First-principles data

Crystal	Symmetry	Functional	Theoretical density [g cm⁻³]	Energy above the lowest-energy combination of other phases [meV atom⁻¹]	Cohesive energy (E_coh) [eV per atom]	Density of states at the Fermi level [per eV per atom]
KAu3In4	P4/mmm	r2SCAN	9.01	22	2.92	0.39